gas-phase ion-pair dissociation e⁻ + MgClI → MgCl⁺ + I⁻ + e⁻ by r2SCAN-D4//ωB97X-D3(BJ) (remark: not checked against measurements) → thermochemical threshold energy at 0 K 8.13 eV